Q: What does hybrid DFT (HSE06) give for CsSeTl (P3m1, trigonal)?
A: The calculated band gap E_g is 2.1 eV.

Q: What does DFT (r2SCAN) give for N₂NaTa (P2/c, monoclinic)?
A: The calculated band gap E_g is 1.7 eV.